First-principles data

Within LC-ωPBE-D3(BJ)/SMD//B3LYP-D4, the aqueous cleavage of the Sn-O bond of Sn(OH)3-OIn(OH)2(H2O) (a cluster model of an oxide of In, Ga, Zn or Sn, such as IGZO or ITO) by H2O2 (keeping its O-O bond) (3 further explicit waters, etchant at 1 mol/L, a path on which the metal first binds the new group) (remark: this method missed its lab check; in ωB97M-V/SMD it lies below a neighboring minimum, so is no barrier from that side; includes the metal's uptake of water; the metal may hold too few waters; forms with a further bridge, which can be much lower, were left out) is found to have a relative Gibbs energy of TS2 (hydrogen transfer, 25 °C, separated reactants as zero) of -87.1 kJ mol⁻¹. dissociative electron attachment to gas-phase Pt(O₂CH)₂ forming O₂CH⁻ and Pt(O₂CH) was studied in PBE0-D3(BJ)//ωB97X-D3(BJ) (remark: not checked against measurements), where its Eth (thermochemical, 0 K) equals 1.24 eV. the aqueous cleavage of the Si-O bond of Si(CH3)2-O in the ring Si(CH3)2O(SiH2O)2 (a cluster model of a low-k organosilicate) by acid hydrolysis with H3O⁺ (1 M etchant, +3 explicit H2O, direct reaction, no adduct formed) was studied in r2SCAN-D4/SMD//B3LYP-D4 (remark: this method missed its lab check; probably too high, as the hydronium must stay beside the bond), where its Gibbs free energy of activation ΔG‡ at 25 °C for the greatest climb from the reactants or any previously reached minimum equals 99.3 kJ mol⁻¹ and its lg(k/s⁻¹) per bond from Eyring theory at 25 °C and c(etchant) = 1 mol/L equals -4.6. the reaction SiBrN(CH3)2* → N(CH3)2* + SiBr* on Si-terminated tetragonal WSi2(112) was studied in optB88-vdW//rev-vdW-DF2 (remark: not checked against measurements), where its ΔEr (each adsorbed species calculated separately) equals -0.06 eV. A Hf atom (in Cl2HfO; bonded to O and 2 Cl, and to 2 O of the surface) of the adsorbed product of the step O-HfCl3* + O → O-HfOCl2* + Cl (earlier: HfCl4 binds at O-H and loses Cl as HCl) on OH-terminated α-cristobalite SiO₂(101) bearing 4.9 single Si–OH groups per square nanometer (coverage = 0.61/nm2) was studied in r2SCAN on r2SCAN+rVV10 geometries (remark: the product may have lower forms; less sure, as electrons probably drifted into a level that the hole pulls down), where its final-state Bader charge of Hf, including the core-hole charge equals 2.58 e and its Bader electrons gained by the adsorbate upon core-hole creation (overestimates the charge transfer) equals 0.41. Within r²SCAN, an O atom (bonded to 3 Ga; 3.19 Å from the defect) at an O vacancy holding two H (charge +2; as one H on metal and a hydroxyl; the missing O was bonded to 2 Ga and 1 Zn; nearest metals Ga at 1.7 Å, Ga at 2.1 Å, Zn at 2.2 Å, Zn at 3.3 Å and Zn at 3.5 Å) in Ga-Zn-O in the amorphous phase (Ga:Zn at. ratio 1:1) (remark: such values missed their lab check; a learned potential made the glass) is found to have a C_Q(¹⁷O) of 5.34 MHz and a ηQ of 0.50. Within HSE06 on r2SCAN geometries, a Zn atom (bonded to 4 O at 1.90 to 1.98 Å) in amorphous InGaZnO4 of low density (4.75 g/cm³) (defect-free, quenched sample 4) (remark: such values missed their lab check; a learned potential made the glass) is found to have an electric quadrupole interaction constant C_Q(⁶⁷Zn) of -5.7 MHz. A substitutional hafnium impurity at the tin site in rutile stannic oxide in P4₂/mnm, tetragonal (uncharged defects at 1E20/cm3, 300 K, relaxation-time approx.) was studied in PBEsol (partly with r2SCAN force constants) + T-matrix and Boltzmann transport (remark: the same calculation in r2SCAN missed its lab check), where its frequency at which the cumulative κL reaches 50% of its total equals 2.9 THz and its phonon mean free path (MFP) at which cumulative κ reaches 50% of the total equals 55 nm.